Simulation summary

| Formula | System | Method | Remark | Result |
|---|---|---|---|---|
| reaction Ru(CH2CHCHCH2)(PhEt)* → Ru(cyclo[C(CHCH3)CHCHCHCHCH])(CH2CHCHCH2)* + H* on Ru(0001) precovered with 10.1 H per nm² | 1.59 nm² cell, PhEt: ethylbenzene | rev-vdW-DF2 | this method missed its lab check on clean surfaces' barriers; the search may have missed a lower arrangement of the layer | activation barrier from the adsorbed reactant 0.46 eV; energy of the transition state relative to the gas-phase reactant -2.38 eV; energy of the transition state less that on the clean surface, both relative to the gas 0.55 eV |
| MoO2(C2H5)Cl(ads) → MoO2(C2H4)Cl(ads) + H(ads) on the Mo(110) surface | - | optB88-vdW//rev-vdW-DF2 | the same calculation in rev-vdW-DF2 missed its lab check | activation barrier from the adsorbed reactant 0.73 eV |